Crystal & Space group & Method & Remark & ΔE_mix vs. C2/c CsSbO2 and C2/c KSbO2 [meV per atom] \\
\hline
Cs1 K1 O4 Sb2 & C2 & WC & doubtful: it includes the strain energy of another functional's geometry & 15.44 \\